hydroxylated bixbyite Y2O3(111), with 3.1 bridging OH per nm², surface Y atom (bonded to 5 O, and to N of the adsorbate; 1.3 Å below the adsorbate-free surface's top heavy atom; one of 2 alike) beside the adsorbed product of the step O-H* + Ti(NMe2)4 → O-Ti(NMe2)3* + HNMe2, coverage 0.52 per nm² by r²SCAN ΔSCF on r²SCAN+rVV10 geometries (remark: its lab check passed, but had no case like this; its calibration, in a metal, may not carry over; the product may have lower forms; less sure for a transition metal in a compound) -> E_B(Y 3d5/2) (adsorbate-free surface E_vac = 0, calibrated to one experimental line) 160.05 eV
a-In–Ga–Zn–O with cation ratio In:Ga:Zn = 2:1:3, In atom (with a share of the trapped electrons; neighbours O at 2.12, 2.28, 2.34, 2.38 and 2.43 Å; nearest metal Zn at 2.77 Å; 2.74 Å from the defect) at interstitial H (charge -1; as a hydroxyl; nearest metals Zn at 2.5 Å, In at 2.5 Å, Zn at 2.5 Å, Zn at 2.6 Å and In at 2.7 Å) by r2SCAN (remark: a learned potential made the glass; it may ionize in a larger cell; metals trap two of the electrons, and in HSE06 such forms are almost never as stable as charge +1) -> change in atomic-sphere s occupancy Δn_s (same atom, with the defect minus without) 0.13
NbC (space group Fm-3m, no. 225), one F atom captured by the C monovacancy, F adjacent to 6 Nb and 12 C by PBEsol on rescaled r²SCAN geometries (remark: not checked against measurements) -> interstitial F–vacancy binding energy without zero-point correction (positive = attractive) 3.88 eV, zero-point-corrected vacancy binding energy E_bind of interstitial F (ZPE from r2SCAN, positive when binding is favorable) 3.89 eV
SiIOCH(CH2N(CH3)2)(CH3) adsorbed on Ni/Si-terminated NiSi(010) (axes b < a < c) by rev-vdW-DF2 (remark: this method missed its lab check; some starts fell apart, so it may be short-lived) -> formation energy (against CH4(g), NH3(g), H2O(g), SiH4(g), HI(g) and H2(g)) 0.73 eV
W (space group Im-3m), step along [010] on the (100) surface, unreconstructed, one layer high, from the vicinal (301) surface with terraces 4.7 Å wide by LDA on rescaled PBEsol geometries (remark: the same calculation in r2SCAN+rVV10 missed its lab check; not converged with the slab's thickness or the k-mesh) -> step energy per repeat unit along the edge -5 meV, ledge energy per unit length -1.6 meV/Å
amorphous In-Ga-Zn oxide (In:Ga:Zn = 3:1:1), O atom (bonded to 2 In and 1 Ga; 3.18 Å from the defect) at interstitial H (charge -1; as a hydroxyl; nearest metals Ga at 2.6 Å, Ga at 2.7 Å, In at 2.7 Å, In at 2.8 Å and In at 3.2 Å) by LAK on r²SCAN geometries (remark: such values missed their lab check; a learned potential made the glass; metals trap two of the electrons, and in HSE06 such forms are almost never as stable as charge +1) -> ¹⁷O quadrupolar coupling constant C_Q 5.04 MHz
Si dangling bond (backed by two Si and one Ge) with added NH2 near the interface of SiO2 on Si0.5Ge0.5(001) strained to Si, 0.8 angstroms inside the Si0.5Ge0.5 from interface 2 by HISS (remark: one site in one model; shallow levels aren't counted; a lower structure may be missing; its depth differs with its charge) -> thermodynamically stable charge state for all Fermi levels in the Si0.5Ge0.5 gap 0.00 e
ZnGaInO4 (space group P2/m, no. 10), Rh-for-Ga substitution, Ga and Zn ordered in rows, charge -1, spin 1/2, about Cs symmetry, nucleus: Zn with 4 O at 1.95 to 1.99 Å, 3.14 Å from the atom with the most spin, mean of 2 alike by r²SCAN on HSE06 geometries (remark: the isotropic part lacks core polarization) -> ⁶⁷Zn isotropic hyperfine interaction A_iso -5.27 MHz, b(⁶⁷Zn) (hyperfine convention A∥ = a + 2b) -0.85 MHz
(NH2 + H)/AlN(10-10) (one Al-NH2 bond per top Al, one N-H bond per top N), F atom (in F5W; bonded to W; accepting 2 H bonds from N; one of 4 alike) of reacted WF6 (split into F5H2NW (with NH2 from the slab, on N) and F (on Al)), 1.08 nm⁻² coverage by r²SCAN on r²SCAN+rVV10 geometries (remark: other products may be lower) -> Bader atomic charge q(F) in the electronic ground state -0.70 e, Q_Bader of F (final state, incl. core-hole charge) -0.01 e, ΔN_Bader of the adsorbate (core-hole state minus ground state, overestimates charge transfer) 0.19, peak-to-peak variation of the initial-state fluorine 1s shift among like atoms 0.44 eV
a-In–Ga–Zn–O with cation ratio In:Ga:Zn = 1:1:2, H atom (neighbours In at 1.80 Å (which has 4 O), Zn at 1.97 Å (4 O); nearest O at 2.50 and 2.63 Å) at an O vacancy holding two H (charge 0; as two H on metals; the missing O was bonded to 1 In, 1 Ga and 2 Zn; nearest metals In at 2.1 Å, Zn at 2.1 Å, Zn at 2.1 Å, Ga at 2.5 Å and Zn at 3.4 Å) by r2SCAN (remark: such values missed their lab check, which had only other elements; a learned potential made the glass) -> ²H C_Q 0.057 MHz, η (EFG) 0.07
H in place of one Ti atom 1.0 Å below the Si-terminated C49-TiSi2(021) surface, axes a < c < b, H sits at the side of the vacancy, whose formation is included by r²SCAN+rVV10 on rescaled rev-vdW-DF2 geometries (remark: the same calculation in rev-vdW-DF2 missed its lab check on pure metals; the real surface would probably be partly covered by its own adatoms; metastable, as the impurity lies lower away from the site) -> substitutional formation energy of H on the Ti site relative to ½ H2(g) and bulk Ti 3.23 eV, E_seg (vs. equivalent site 4.5 Å deep, negative when this site is preferred) -0.72 eV
ALD surface step NH3* + F* → NH2* + HF* on Ru(0001) with 11.8 nm⁻² of preadsorbed F, simulation cell of 1.02 nm² in the surface plane by harmonic transition-state theory on optB88-vdW//rev-vdW-DF2 (remark: the same calculation in rev-vdW-DF2 missed its lab check on clean surfaces' barriers) -> log10(k_f/s⁻¹) at 200 °C, per site at unit coverages -3.5, log10(k_f/s⁻¹) at 300 °C, per site at unit coverages -0.6, log10(k_f/s⁻¹) at 400 °C, per site at unit coverages 1.4
In-Zn-O in the amorphous phase (In:Zn at. ratio 2:1), O atom (bonded to 3 In and 1 Zn; 3.96 Å from the defect) at an O vacancy (charge +2; the missing O was bonded to 3 In and 1 Zn; nearest metals In at 2.3 Å, In at 2.5 Å, In at 2.6 Å, In at 2.8 Å and Zn at 2.9 Å) by r2SCAN (remark: such values missed their lab check; a learned potential made the glass; includes a lasting rearrangement of the glass) -> ¹⁷O quadrupolar coupling constant C_Q 3.14 MHz, η (EFG) 0.66
the reaction Zr(CH3CH(CH2)CH3)F3* → ZrF3* + CH3CH(CH2)CH3* on Al-terminated D023-ZrAl3(110) by optB88-vdW//rev-vdW-DF2 (remark: the same calculation in rev-vdW-DF2 missed its lab check) -> activation energy (E_a) relative to the adsorbed reactant state 1.20 eV
In-Ga-O in the amorphous phase (In:Ga at. ratio 2:1), In atom (bonded to 6 O at 2.13 to 2.32 Å), defect-free, melt-quenched sample 5 by LAK on r²SCAN geometries (remark: such values missed their lab check, which had only other elements; a learned potential made the glass) -> C_Q(¹¹⁵In) 265 MHz
intermediate complex in the ligand exchange NbI5 + TiCl4 → NbClI4 + TiCl3I in the gas phase, 2S+1 = 1, both reactant-side and product-side bonds present by PW6B95-D3(BJ)//ωB97X-D3(BJ) (remark: not checked against measurements) -> relative enthalpy at 298 K (vs. separated reactants) -44.0 kJ/mol
Zn dopant on the Ga sublattice at the (21-30)-plane 180° domain wall in wurtzite GaN, array of kinks spaced 2.5 cells apart on an IDB*, wall moves as the kinks move, defect of charge -1, wall area 87 Å²/defect by LDA on r²SCAN+rVV10 geometries (remark: not checked against measurements; uncorrected for its images' field, which can attract the wall) -> defect–wall interaction energy, with attraction counted as positive 0.046 eV, abs(ΔE) between the two domains 0.000 eV
CH3CH(a) → CH3(a) + CH(a), Ti5Si3(0001), Si/Ti termination by harmonic transition-state theory on optB88-vdW//rev-vdW-DF2 (remark: the same calculation in rev-vdW-DF2 missed its lab check on barriers; the program warned about an electronic state) -> log10 of the forward rate constant in s⁻¹ at 200 °C 2.6, log10 of the forward rate constant in s⁻¹ at 300 °C 4.6, log10 of the forward rate constant in s⁻¹ at 400 °C 6.1, log10 of the backward rate constant in site⁻¹ s⁻¹ at 300 °C and unit coverages -3.6
aqueous conversion of [Fe(C2H8N2)(OH)(H2O)3]⁺ (distorted octahedral, quintet, ligand bound by 2 amine N) to [Fe(C2H8N2)(OH)(H2O)]⁺ (tetrahedral, quintet, ligand bound by 2 amine N), balanced by liquid water; ligand, in any protonation state: ethylenediamine by r²SCAN-D4/SMD//B3LYP-D4 with no outer waters (remark: not checked against measurements) -> standard Gibbs free energy change at 25 °C 6.0 kJ/mol
Si dangling bond (backed by two Si and one O) with B in place of the Si near the interface of SiO2 on Si0.75Ge0.25(001) strained to Si, 0.8 angstroms inside the Si0.75Ge0.25 from interface 2 by HSE06 (remark: one site in one model; not checked against measurements) -> passivation reaction energy (negative if exothermic) exchanging atoms with α-rhombohedral B and Si (Fermi level at mid-gap of Si0.75Ge0.25) -0.49 eV
amorphous In2O3, O atom (bonded to 4 In; 2.52 Å from the defect) at an O vacancy holding one H (charge -1; as H on metal; the missing O was bonded to 4 In; nearest metals In at 1.9 Å, In at 2.2 Å, In at 2.4 Å, In at 2.4 Å and In at 3.4 Å) by LAK on r²SCAN geometries (remark: such values missed their lab check; a learned potential made the glass; it may ionize in a larger cell; metals trap two of the electrons, and in HSE06 such forms are almost never as stable as charge +1; includes a lasting rearrangement of the glass) -> ¹⁷O quadrupolar coupling constant C_Q 2.13 MHz
amorphous In-Ga-Zn oxide (In:Ga:Zn = 3:1:2), O atom (bonded to 3 In and 1 Zn; to 2 In and 1 Zn without the defect; 2.72 Å from the defect) at an O vacancy holding two H (charge +2; as one H on metal and a hydroxyl; the missing O was bonded to 4 In; nearest metals In at 2.1 Å, In at 2.3 Å, In at 2.3 Å, In at 2.6 Å and Ga at 3.5 Å) by r2SCAN (remark: not checked against measurements; a learned potential made the glass; without the cell's charged background, about 0.2 eV higher per unit of positive charge; with the core hole its sign may differ) -> initial-state ΔBE(O 1s) vs. the O mean in the defect-free film -0.02 eV, O 1s binding energy shift without final-state effects, relative to the same atom in the absence of the defect 0.41 eV
Si2CN4 (space group Aea2, no. 41), Zr-for-C substitution by DD-RSH-CAM (remark: this charge state isn't settled) -> Zr–N nearest-neighbour bond length for charge +3 1.97 Å, displacement of Zr from the lattice site in charge state +3 2.03 Å, Zr–N nearest-neighbour bond length for charge +2 1.80 Å, displacement of Zr from the lattice site in charge state +2 1.86 Å, Zr–N nearest-neighbour bond length for charge +1 1.81 Å, displacement of Zr from the lattice site in charge state +1 1.55 Å
reaction 3 RhCl(PF3)2(g) + 11/4 Si2H6(g) → Rh3Si4(s) + 6 PF3(g) + 3/2 SiCl2(g) + 33/4 H2(g) by RPBE//rev-vdW-DF2 (remark: this method missed its lab check, putting depositions too far uphill) -> electronic energy of reaction -5.02 eV, reaction free energy at 200 °C with each gas at 1 bar -11.39 eV, reaction free energy at 300 °C with each gas at 1 bar -12.56 eV, reaction free energy at 400 °C with each gas at 1 bar -13.73 eV